Calculated properties

DFT-HSE06 gives B on C's site next to B on C's site in C (space group Fd-3m) (charge -1, spin 1/2, about D3d symmetry, nucleus: C with 3 C at 1.53 to 1.54 Å and 1 B at 1.56 Å, 1.56 Å from the atom with the most spin, mean of 6 alike) a principal ¹³C hyperfine value (smallest in size) of -0.73 MHz, a principal ¹³C hyperfine value (middle in size) of -1.22 MHz, a principal ¹³C hyperfine value (largest in size) of 8.42 MHz and a core-polarization part of the isotropic ¹³C hyperfine coupling of -1.61 MHz.